DFT results

With r2SCAN+rVV10, we obtain for trigonal AlCr2N3 (P-3m1) a shear modulus μ of 208 GPa and an elastic modulus of 499 GPa. Calculations on Rh (P63/mmc) with r²SCAN yield a shear modulus μ of 141 GPa and an elastic modulus of 363 GPa. As measured, Rh (Fm-3m) has a shear modulus of 153 GPa. As measured, Rh (fcc, Fm-3m) has a Young's modulus of 386.4 GPa (annealed).